Task: estimate the HSE06@PBE result for T2-MgAl2C2 in P-3m1 (at 4 GPa).
Answer: computed E_gap 2.51 eV

Q: What does PBEsol give for cubic double perovskite WZnBa2O6?
A: The lowest optical phonon frequency at Γ (imaginary shown as negative) is 102.1 cm^-1, the average lattice thermal conductivity at 300 K is 4.019 W m⁻¹ K⁻¹ and the directionally averaged lattice thermal conductivity at 300 K without isotope scattering is 4.041 W m⁻¹ K⁻¹.